Q: What does vdW-DF2 give for a (100)-oriented Tc2P3 surface (space group No. 12) (d_slab = 15.3 Å)?
A: The DOS within ~0.2 eV of EF is 0.447 states/eV per atom.